First-principles data

| compound | case | method | remark | result |
|---|---|---|---|---|
| a-Si₃N₄ surface at coverages of 4.3 nm⁻² for NH₂ and 4.3 nm⁻² for NH | etch step (*N)3Si(NH2) + HF(g) + H2O(g) → (*N)3SiF + H2O(g) + NH3(g) (HF replacing NH2, with H2O as the proton's relay), initial d(Si-N) = 1.73, 1.73, 1.79, 1.79 Å at the reacting Si, 1.73 Å bond broken, cell area 1.16 nm² | r2SCAN+rVV10 | this method missed its lab check on barriers; a higher saddle may lie on the way; its edge-sharing tetrahedra may be unusually reactive; one patch of a glass that a learned potential made; one site of one small amorphous model; the saddle covers only a later part of the step; the surface is metastable, as it has a lower form | E_act (adsorbed reactants → TS) 1.15 eV; transition-state energy relative to the separated reactants -0.60 eV |
| non-crystalline Al₂O₃ with 7.2 surface OH groups per square nanometer | reaction Hf(NO3)4 → Hf(NO3)3* + NO3*, surface cell area 1.11 nm² | rev-vdW-DF2//r2SCAN+rVV10 | r2SCAN+rVV10 missed its lab check on barriers; a lower path may exist; includes a surface proton's move; one patch of a glass that a learned potential made; other bonds change too; the slab has a lower form | surface reaction barrier starting from the adsorbed state 1.71 eV |
| amorphous HfO2 with 6.7 F per nm² | etch step HF(g) → F (on 1 Hf) + H (on 1 O) (HF splitting its H-F bond, starting over Hf and O), 1.19 nm² cell | r2SCAN+rVV10 | not checked against measurements; no saddle was found; one patch of a glass that a learned potential made; the barrier from the intact adsorbed state is unknown; the surface is metastable, as it has a lower form | activation barrier from the start of the path 0.00 eV |
| HfF₄ surface with (100) orientation | ligand transfer F* + BCl3 → Cl* + BFCl2, which hands Cl to a top Hf atom (originally bonded to 6 F), 1.52 nm² supercell | HSE06-D3(BJ)//r2SCAN+rVV10 | r2SCAN+rVV10 missed its lab check on barriers | E(TS) − E(adsorbed state) 0.27 eV; transition-state energy relative to the separated reactants -0.24 eV; reverse activation energy from the adsorbed products 0.32 eV; overall barrier height with desorption, max(Ej − Ei) for state j after state i 0.27 eV |
| Ge(110) with H termination away from the reaction site | reaction SiH2Cl2(g) → SiHCl2* + H* (dissociative adsorption) at two bonded surface atoms (bare Ge and bare Ge), 1.36 nm² supercell | HSE06-D3(BJ)//r2SCAN+rVV10 with a ωB97M-V cluster correction | r2SCAN+rVV10 missed its lab check on barriers | barrier height referenced to the adsorbed state 0.96 eV; transition-state energy relative to the separated reactants 0.47 eV; barrier for the reverse reaction 2.34 eV; overall energy barrier (largest rise from any state to a later one) 0.96 eV |
| hydroxylated anatase TiO₂(001) (4.7 terminal OH nm⁻²) | reaction (O)2TiCl2* + H2O → (O)2TiCl(OH)* + HCl (co-reactant's ligand exchange; following O-H* + TiCl4 → O-TiCl3* + HCl and then O-H* + O-TiCl3* → (O)2TiCl2* + HCl; the grafted Ti is bonded to two O of the surface), 1.28 nm² supercell | HSE06-D3(BJ)//r2SCAN+rVV10 | r2SCAN+rVV10 missed its lab check on barriers | barrier height referenced to the adsorbed state 0.59 eV; transition-state energy relative to the separated reactants -0.07 eV; reverse activation energy from the adsorbed products 0.09 eV; overall kinetic barrier for reaction and desorption (largest cumulative climb between any state and a later one) 0.92 eV |
| H/Si(001)-(2×1), H-covered everywhere but the reaction site | reaction Cl* + H* → HCl(g) (recombinative desorption) at the two atoms of one dimer (Si-Cl and Ge-H), 2.36 nm² supercell | HSE06-D3(BJ)//r2SCAN+rVV10 | r2SCAN+rVV10 missed its lab check on barriers; no saddle was found | activation energy 2.66 eV |
| clean (110) surface of molybdenum | reaction pyridine → C5H4N* + H* (by C-H scission), surface cell area 1.12 nm² | r2SCAN+rVV10 | this method missed its lab check on barriers | surface reaction barrier starting from the adsorbed state 0.82 eV; transition-state energy relative to the separated reactants -2.35 eV |
| Si(111) whose top-layer Si atoms each carry one Cl | etch step Cl2(g) → Cl (held as an anion, near the surface but with no covalent bond to it) + Cl (on its neighbour Si and the site's own Si), with the surface's Si-Si (the named bond) parted (the first reaction of Cl2 near the Si-Si back bond of (*Si)2SiCl2; once the site has reacted with 1 Cl2), 1.15 nm² supercell | rev-vdW-DF2//r2SCAN+rVV10 | r2SCAN+rVV10 missed its lab check on barriers; an adsorbed atom starts beneath the surface; another bond may react more easily; includes the strain of a crowded layer | E(TS) − E(adsorbed state) 1.13 eV; transition-state energy relative to the separated reactants 0.93 eV; reverse activation barrier, Ea,rev 1.19 eV; overall barrier (largest rise from any state to a later one) 1.13 eV |
| non-crystalline SiO₂ with 4.1 surface OH per nm² | reaction O-H* + O-BCl2* → (O)2BCl* + HCl (later ligand exchange; following O-H* + BCl3 → O-BCl2* + HCl; the grafted B is bonded to one O and one OH of the surface), 1.45 nm² supercell | RPBE//r2SCAN+rVV10 | r2SCAN+rVV10 missed its lab check on barriers; one patch of a glass that a learned potential made | activation energy 0.57 eV; reverse activation energy from the adsorbed products 1.01 eV |
| clean (0001) surface of cobalt | reaction CoCp2 → Co(C5H5)* + C5H5* (CoCp2 = bis(cyclopentadienyl)cobalt) at a full inhibitor layer of aniline (bound by aniline → C6H6N* + ½ H2; 2.0 per nm²), surface cell area 1.47 nm² | rev-vdW-DF2//r2SCAN+rVV10 | not checked against measurements; a surface atom is drawn up, over an unknown barrier; from a constrained structure, not a true saddle; its electronic state is in doubt; the true top may be higher | surface reaction barrier starting from the adsorbed state 3.17 eV |
| wz-CoO(0001) with 5.7 bridging OH nm⁻², as a model of the native oxide on cobalt | reaction C5H7O2* + H* → Hacac at a full inhibitor layer of acetylacetone (enol) (bound by Hacac + OH* → C5H7O2* + H2O; 2.8 per nm²), surface cell area 1.40 nm² | HSE06-D3(BJ)//r2SCAN+rVV10 | r2SCAN+rVV10 missed its lab check on layers' densities and losses | activation barrier 2.14 eV; energy change of reaction, with the products still adsorbed 1.91 eV; ΔE_rxn (separated products) 3.19 eV; gaseous product desorption energy 1.28 eV |
| bare Cu(111) | reaction CH3O3S* → CH3O2S* + O* at a full inhibitor layer of methanesulfonic acid (bound by MeSO3H → CH3SO3* + ½ H2; 5.4 per nm²), 1.48 nm² cell | r2SCAN+rVV10 | this method missed its lab check on layers' densities and losses; other bonds change too; the initial surface has a lower form | activation barrier 1.67 eV |
| Si(001)-2×1 with H background coverage around the reaction site and one P atom just beneath that site | reaction Ge2H6(g) → GeH3* + GeH3* (dissociative adsorption) at the two atoms of one dimer (bare Si and bare Si), 2.36 nm² supercell | rev-vdW-DF2//r2SCAN+rVV10 | r2SCAN+rVV10 missed its lab check on barriers; a lower path may exist | barrier height referenced to the adsorbed state 0.57 eV; transition-state energy relative to the separated reactants 0.14 eV; barrier for the reverse reaction 1.74 eV; overall energy barrier (largest rise from any state to a later one) 0.57 eV |
| non-crystalline InGaZnO₄ with 6.9 surface OH per nm² | reaction O-H* + O-Hf(NEtMe)3* → (O)2Hf(NEtMe)2* + HNEtMe (later ligand exchange; following O-H* + Hf(NEtMe)4 → O-Hf(NEtMe)3* + HNEtMe; the grafted Hf is bonded to two O of the surface), 1.16 nm² supercell | r2SCAN+rVV10 | this method missed its lab check on barriers; a higher saddle may lie on the way; may be largely strain; one patch of a glass that a learned potential made | Ea (relative to the path's starting point) 0.31 eV; reverse activation energy from the adsorbed products 0.31 eV |
| bare GaSb(110) | reaction P (adatom) + Sb (top layer) → P (top layer) + Sb (adatom) (an adatom's exchange into the top layer), 1.58 nm² supercell | rev-vdW-DF2//r2SCAN+rVV10 | not checked against measurements; a lower path may exist | activation energy 0.57 eV; barrier for the reverse reaction 0.83 eV |
| glassy GeO₂ | reaction Ge-O + H2 → Ge-H + H-O of one molecule with one Ge-O bond, at the bond with the lowest TS energy found | r2SCAN+rVV10 | barely checked against measurements; a learned potential made the glass; probably about 0.2 eV too low, to judge by coupled cluster on molecules; reducing the cations instead may be far more favourable | ΔE‡ relative to the molecule's lowest minimum beside the bond 1.42 eV |
| Si₂₂C₂₂O₃₃H₆₆ model of organosilicate glass (SiCOH) with a methyl-to-silicon ratio of 1 | reaction Si-CH3 + NH3 → Si-NH2 + CH4 of one molecule with one Si-CH3 bond, at the bond with the lowest TS energy found | r2SCAN on r2SCAN+rVV10 geometries | barely checked against measurements; the glass is a bond-switching model; probably about 0.2 eV too low, to judge by coupled cluster on molecules; the molecule may have easier ways to react | ΔE‡ relative to the molecule's lowest minimum beside the bond 1.97 eV |
| β-ZrF₄(100) bearing one additional ZrF₄ unit | ligand transfer F* + Hhfac → hfac* + HF, which hands hfac to the added Zr atom (originally bonded to 6 F), 1.54 nm² supercell | ωB97M-V//r2SCAN+rVV10 | r2SCAN+rVV10 missed its lab check on barriers; a lower path may exist; the saddle may be that of another motion | E(TS) − E(adsorbed state) 0.95 eV; transition-state energy relative to the separated reactants -0.17 eV; reverse activation energy from the adsorbed products 0.04 eV |
| otherwise clean Ge(001)-(2×1) surface | reaction BH2* → BH* + H* (decomposition of an adsorbed fragment; the group's H moves to a surface Ge atom that is two bonds from its site, and its B atom bonds to a surface Sn atom that is bonded to its site) at the two atoms of one dimer (Ge-BH2 and Sn-H), 2.56 nm² supercell | r2SCAN+rVV10 | this method missed its lab check on barriers; the surface rearranged as it relaxed | activation energy 1.79 eV; barrier for the reverse reaction 0.91 eV |
| (0001)-oriented AlN (uppermost Al sites ¾ NH₂, ¼ NH₃) with N-bound MoOCl₃ left by HCl elimination between MoOCl₄ and a surface N-H group | reaction MoOCl3* + H2 → MoHOCl2* + HCl, surface cell area 1.00 nm² | HSE06-D3(BJ)//r2SCAN+rVV10 | not checked against measurements; the polar slab has an unscreened field; the precursor's own reaction is doubtful; the reference surface relaxed to a lower form | surface reaction barrier starting from the adsorbed state 0.95 eV; transition-state energy relative to the separated reactants 0.86 eV; adsorbed-product state energy with respect to the isolated reactants 0.77 eV; reaction energy including product desorption, relative to the separated reactants 1.24 eV; gaseous product desorption energy 0.47 eV |
| In₀.₅Ga₀.₅P(001)-2×2:H | reaction InCH3(g) + H* → InH(CH3)* (insertion in a surface bond) at a surface P atom, one H atom per surface dimer, 1.28 nm² supercell | HSE06-D3(BJ)//r2SCAN+rVV10 | not checked against measurements; one random arrangement of the alloy | barrier height referenced to the adsorbed state 0.89 eV; transition-state energy relative to the separated reactants -0.12 eV; barrier for the reverse reaction 1.24 eV |
| bare GaAs(110) | reaction Al(CH3)3(g) → Al(CH3)2* + CH3* (dissociative adsorption; Al(CH3)2 goes to the Ga atom and CH3 to the As atom) at two top atoms that surface each other across a trough (bare Ga and bare As), 1.35 nm² supercell | r2SCAN+rVV10 | this method missed its lab check on barriers | barrier height referenced to the adsorbed state 2.28 eV; transition-state energy relative to the separated reactants 1.05 eV; barrier for the reverse reaction 1.06 eV |
| otherwise H-covered Si(001)-2×1, with one Ga atom as the first atom's partner in its dimer | reaction Cl* + H* → HCl(g) (recombinative desorption) at neighbouring atoms of two dimers in one row (Si-Cl and Si-H), no H on Ga, 2.36 nm² cell | HSE06-D3(BJ)//r2SCAN+rVV10 | r2SCAN+rVV10 missed its lab check on barriers; a lower path may exist | activation energy 2.94 eV; reverse activation energy from the adsorbed products 0.15 eV; overall kinetic barrier for reaction and desorption (largest cumulative climb between any state and a later one) 3.09 eV |
| Cu₂O(100) with 5.6×10¹⁴ cm⁻² bridging OH (copper native oxide model) | reaction Mo(MeCp)(CO)2(NO) → Mo(MeCp)(CO)(NO)* + CO (Mo(MeCp)(CO)2(NO) = dicarbonyl(methylcyclopentadienyl)(nitrosyl)molybdenum), surface cell area 1.43 nm² | optB88-vdW//r2SCAN+rVV10 | r2SCAN+rVV10 missed its lab check on barriers | surface reaction barrier starting from the adsorbed state 1.51 eV; transition-state energy relative to the separated reactants 0.57 eV |
| clean Si(001)-(2×1) with one subsurface As atom just below the reaction site | reaction SiH3CH3(g) → SiH2CH3* + H* (dissociative adsorption) at the two atoms of one dimer (bare Si and bare Si), 2.36 nm² supercell | HSE06-D3(BJ)//r2SCAN+rVV10 | r2SCAN+rVV10 missed its lab check on barriers; its electronic state is in doubt | barrier height referenced to the adsorbed state 0.48 eV; transition-state energy relative to the separated reactants -0.22 eV; barrier for the reverse reaction 2.02 eV; overall energy barrier (largest rise from any state to a later one) 0.48 eV |
| clean (110) surface of tungsten | reaction HfCp(NMe2)3 → Hf(NMe2)3* + C5H5* (HfCp(NMe2)3 = (cyclopentadienyl)tris(dimethylamido)hafnium), surface cell area 1.13 nm² | r2SCAN+rVV10 | this method missed its lab check on barriers; a higher saddle may lie on the way; crowded by its periodic images; the adsorbed molecule has a nearly broken bond; the saddle may be that of another motion | surface reaction barrier starting from the adsorbed state 1.39 eV |
| H-covered GaN(0001)-2×2 with N adatoms | reaction In(CH3)3(g) + H* → In(CH3)2* + CH4(g) (exchange with a surface group; the molecule's C atom bonds to the surface group's H atom, and the rest of the molecule stays on the surface) at a surface N adatom, 1.05 nm² cell | ωB97M-V//r2SCAN+rVV10 | not checked against measurements | barrier height referenced to the adsorbed state 1.54 eV; transition-state energy relative to the separated reactants 0.62 eV; reverse activation energy from the adsorbed products 1.71 eV; overall kinetic barrier for reaction and desorption (largest cumulative climb between any state and a later one) 1.54 eV |
| clean Si(001)-2×1 | reaction Sn (second layer) + Si (top layer) → Sn (top layer) + Si (second layer) (direct exchange between the top two layers; the two bonded atoms swap places directly, with no adatom or vacancy to help), 2.36 nm² cell | rev-vdW-DF2//r2SCAN+rVV10 | not checked against measurements; a bare dimer is flat rather than buckled in some state; its electronic state is in doubt | activation energy 0.85 eV; barrier for the reverse reaction 1.29 eV |
| otherwise clean Si(001)-2×1 with one Sb atom in the nearest like top site not bonded to the site | reaction Cl* + H* → HCl(g) (recombinative desorption) at the two atoms of one dimer (Si-Cl and Si-H), 2.36 nm² supercell | RPBE//r2SCAN+rVV10 | r2SCAN+rVV10 missed its lab check on barriers; the saddle may be that of another motion | activation energy 2.43 eV; reverse activation energy from the adsorbed products 0.00 eV; overall kinetic barrier for reaction and desorption (largest cumulative climb between any state and a later one) 2.43 eV |
| bare InAs(110) | reaction Sb (adatom) + As (top layer) → Sb (top layer) + As (adatom) (an adatom's exchange into the top layer), 1.57 nm² supercell | rev-vdW-DF2//r2SCAN+rVV10 | not checked against measurements; a lower path may exist | activation energy 0.83 eV; barrier for the reverse reaction 0.47 eV |
| clean (0001) surface of ruthenium | reaction nPrCOOH → C4H7O2* + H* (by O-H scission; nPrCOOH = butanoic acid), surface cell area 1.01 nm² | RPBE//r2SCAN+rVV10 | r2SCAN+rVV10 missed its lab check on barriers | surface reaction barrier starting from the adsorbed state 0.56 eV; transition-state energy relative to the separated reactants 0.50 eV |